Y₂Rh₃Al(01-12) slab (R-3m) by r2SCAN+rVV10 => surface energy γ 1.89 J m-2
Ag₄In₃(AsSe₆O₂₄)(SeO₄)₂(10-1) slab (C2/m) by r²SCAN => surface energy γ 0.34 J m-2
Mn₃Ni(0001) slab (P6₃/mmc) by r²SCAN => surface energy γ 1.80 J m-2
Sc5Zr5Ga6 (Amm2), (211) surface by r²SCAN => surface energy γ 1.57 J m-2
InSbO3 (Pna21), (001) surface by r²SCAN => surface energy γ 0.74 J m-2
Cu₂TiTe₃(40-1) slab (C2/m) by r2SCAN+rVV10 => surface energy γ 0.39 J m-2
In₂HfF₆(10-12) slab (P-3m1) by r²SCAN (remark: perhaps lowered by a distortion) => surface energy γ 0.13 J m-2
fresnoite (Ba₂TiSi₂O₈), (101) face by r²SCAN (remark: may be polar) => surface energy γ 1.22 J m-2
MgNiAl₄(010) slab (Cmcm), spin-restricted by r²SCAN => surface energy γ 1.22 J m-2
ordered Mg₀.₂Zn₀.₈Te(10-10) slab (P3m1) by r2SCAN+rVV10 => surface energy γ 0.39 J m-2
LuPt₂Cu₃(10-10) slab (P6/mmm) by r2SCAN+rVV10 => surface energy γ 2.01 J m-2
CaGd₂O₄(001) slab (Pnma) by r²SCAN => surface energy γ 0.81 J m-2
Sr₂HfS₄(111) slab (Pbam) by r²SCAN => surface energy γ 0.50 J m-2
SrTa₄O₁₁(21-30) slab (P6₃22) by r²SCAN => surface energy γ 1.24 J m-2
Ti₅Al₂Sn(111) slab (Fmmm) by r²SCAN => surface energy γ 1.70 J m-2
Co₂ZnSi(102) slab (P4/mmm), spin-restricted by GGA-PBEsol => surface energy γ 2.05 J m-2